Relaxed structures from a DFT study of interstitial H at the metastable form of the coincidence interface of IrAl(110) with O-terminated α-quartz SiO2(0001)

They can include metastable forms and reference structures, such as a clean host or a free molecule. Learned potentials proposed many of the starting structures, and made any amorphous part.

A slab (Al63HIr63O72Si30), relaxed in r2SCAN with the first 38 atoms held:
229
Lattice="0 8.4671 0 -14.9678 0 0 0 0 36.99" pbc="T T F"
Si -12.256 1.557 15.006
Si -9.775 5.786 15.06
Si -14.774 5.717 15.226
Si -7.332 1.705 15.258
Si -2.222 1.683 15.301
Si -4.748 5.97 15.283
O -13.635 0.93 15.491
O -1.036 4.882 15.821
O -11.019 5.281 15.92
O -5.954 1.797 16.132
O -8.52 5.962 16.1
O -3.39 6.124 16.163
O -8.517 1.455 16.341
O -11.308 1.643 16.339
O -3.344 1.231 16.429
O -0.981 1.627 16.401
O -5.862 5.511 16.428
O -13.757 5.891 16.5
Al -14.227 0.885 17.113
Al -2.142 5.131 17.144
Al -4.931 0.855 17.307
Al -7.631 5.021 17.32
Al -10.831 0.613 17.726
Al -10.921 5.033 17.654
Al -1.972 0.691 17.846
Al -7.91 0.736 17.88
Al -13.835 4.81 17.919
Ir -12.252 2.88 18.032
Al -4.904 4.964 17.968
Ir -9.26 7.102 18.038
Ir -6.34 2.924 18.108
Ir -0.523 2.973 18.095
Ir -9.247 3.054 18.079
Ir -3.344 3.057 18.126
Ir -12.515 7.248 18.087
Ir -3.443 7.165 18.106
Ir -0.326 7.245 18.101
Ir -6.288 7.28 18.102
O -8.826 2.95 6.513
O -11.395 7.229 6.541
O -6.111 7.231 6.508
O -13.982 2.895 6.645
O -3.605 3.05 6.629
O -1.386 7.304 6.62
O -7.116 6.482 7.528
O -4.645 2.228 7.551
O -12.216 6.388 7.649
O -2.301 6.432 7.623
O -9.702 2.216 7.654
O -14.852 2.111 7.754
Si -8.73 3.463 8.044
Si -11.307 7.661 8.097
Si -6.17 7.696 8.055
Si -13.903 3.36 8.192
Si -3.754 3.426 8.194
Si -1.389 7.649 8.2
O -6.81 0.615 8.504
O -9.348 4.848 8.517
O -12.015 0.506 8.654
O -14.563 4.718 8.698
O -4.458 4.768 8.688
O -2.092 0.486 8.786
O -7.458 3.129 8.981
O -9.996 7.358 8.992
O -12.627 3.03 9.12
O -5.003 7.326 9.107
O -0.151 7.267 9.159
O -2.622 3.03 9.275
Si -6.963 1.738 9.644
Si -9.468 5.979 9.657
Si -12.074 1.657 9.779
Si -14.565 5.891 9.804
Si -4.511 5.943 9.785
Si -2.114 1.631 9.914
O -10.606 1.93 10.394
O -5.558 2.006 10.406
O -13.08 6.162 10.37
O -8.036 6.237 10.369
O -3.054 6.185 10.444
O -0.651 1.862 10.552
O -8.055 1.228 10.717
O -10.54 5.472 10.756
O -13.095 1.181 10.946
O -0.588 5.446 11.016
O -5.55 5.531 10.956
O -3.147 1.182 11.085
Si -9.487 1.392 11.433
Si -11.978 5.676 11.454
Si -7.045 5.704 11.535
Si -4.632 1.498 11.634
Si -2.057 5.716 11.63
Si -14.517 1.444 11.663
O -9.903 8.416 12.018
O -12.435 4.269 12.089
O -7.541 4.273 12.092
O -5.275 0.183 12.309
O -2.623 4.38 12.341
O -0.019 0.106 12.435
O -9.355 2.454 12.641
O -11.879 6.799 12.608
O -14.397 2.649 12.729
O -2.001 6.879 12.746
O -4.55 2.641 12.775
O -7.027 6.759 12.766
Si -10.858 7.891 13.216
Si -13.34 3.73 13.312
Si -8.477 3.651 13.255
Si -6.182 7.949 13.446
Si -3.589 3.736 13.458
Si -1.03 7.919 13.508
O -11.647 0.684 13.802
O -9.444 4.784 13.837
O -14.137 4.961 13.961
O -7.189 0.519 14.159
O -1.987 0.581 14.169
O -4.54 4.838 14.159
O -12.411 3.056 14.43
O -9.993 7.246 14.401
O -7.553 3.095 14.465
O -2.667 3.043 14.601
O -5.19 7.351 14.591
O -0.244 7.178 14.694
Ir -9.373 0.671 20.046
Al -13.835 2.769 19.978
Al -10.836 2.797 20.022
Ir -12.359 4.907 20.049
Al -10.862 7.021 19.958
Al -1.871 7.024 20.027
Ir -12.337 0.678 20.076
Ir -6.378 0.695 20.108
Ir -3.385 0.688 20.082
Ir -0.398 0.718 20.087
Al -7.859 2.809 20.065
Al -4.868 2.787 20.084
Al -1.898 2.819 20.117
Ir -9.376 4.923 20.075
Ir -6.38 4.921 20.094
Ir -3.37 4.941 20.132
Ir -0.374 4.913 20.073
Al -13.87 7.046 20.097
Al -7.86 7.016 20.053
Al -4.876 7.048 20.109
Al -13.844 0.697 22.131
Al -10.875 0.684 22.127
Al -7.873 0.687 22.141
Al -1.888 0.694 22.135
Al -13.864 4.912 22.123
Al -10.853 4.919 22.125
Al -7.889 4.922 22.144
Al -4.875 0.691 22.164
Ir -12.357 2.807 22.173
Ir -9.37 2.785 22.177
Ir -6.372 2.804 22.209
Ir -3.386 2.804 22.217
Ir -0.375 2.797 22.193
Al -4.877 4.924 22.156
Al -1.866 4.924 22.163
Ir -12.352 7.016 22.17
Ir -9.377 7.042 22.173
Ir -6.382 7.03 22.197
Ir -3.371 7.036 22.206
Ir -0.389 7.044 22.178
Ir -12.355 0.676 24.259
Ir -9.374 0.678 24.269
Ir -6.374 0.677 24.276
Ir -3.377 0.675 24.281
Ir -0.383 0.677 24.258
Al -13.865 2.798 24.306
Al -10.865 2.795 24.3
Al -7.871 2.797 24.284
Al -4.866 2.798 24.346
Al -1.873 2.8 24.306
Ir -12.36 4.913 24.269
Ir -9.373 4.914 24.264
Ir -6.377 4.916 24.279
Ir -3.37 4.921 24.289
Ir -0.38 4.918 24.269
Al -13.857 7.033 24.272
Al -10.863 7.035 24.285
Al -7.883 7.036 24.289
Al -4.88 7.036 24.29
Al -1.87 7.037 24.306
Al -13.858 0.689 26.376
Al -10.856 0.691 26.441
Al -7.87 0.679 26.394
Al -4.895 0.703 26.424
Al -1.861 0.689 26.399
Ir -12.359 2.771 26.375
Ir -9.339 2.796 26.372
Ir -6.406 2.799 26.392
Ir -3.353 2.784 26.401
Ir -0.387 2.809 26.389
Al -13.839 4.914 26.399
Al -10.887 4.913 26.385
Al -7.879 4.932 26.392
Al -4.868 4.908 26.382
Al -1.864 4.916 26.43
Ir -9.383 7.047 26.365
Ir -6.372 7.048 26.368
Ir -0.358 7.035 26.354
Ir -12.367 7.064 26.36
Ir -3.392 7.057 26.366
Ir -0.354 0.661 28.388
Ir -12.354 4.906 28.398
Ir -3.378 4.941 28.421
Ir -9.366 4.993 28.407
Ir -6.393 4.975 28.404
Ir -0.336 4.983 28.43
Ir -9.349 0.618 28.496
Ir -6.378 0.638 28.509
Ir -12.372 0.732 28.496
Ir -3.389 0.694 28.481
Al -10.775 2.867 28.543
Al -1.971 7.042 28.528
Al -4.888 2.874 28.568
Al -10.895 6.987 28.552
Al -4.87 6.977 28.554
Al -7.863 7.051 28.62
Al -14.012 2.82 28.674
Al -13.796 7.038 28.723
Ir -7.886 2.79 28.819
Ir -1.807 2.827 29.154
Al -4.903 0.636 30.417
Al -10.857 0.687 30.357
Al -1.754 0.734 30.446
Al -7.88 4.594 30.354
Al -1.85 4.933 30.435
Ir -0.628 7.041 30.49
H -1.129 7.949 31.811
